Ca2Nb2O7 [Cmc21] (on the lattice of Sr2Nb2O7) was studied in r2SCAN meta-GGA (remark: without LO-TO splitting), where its highest optical phonon frequency at Γ equals 868 cm^-1.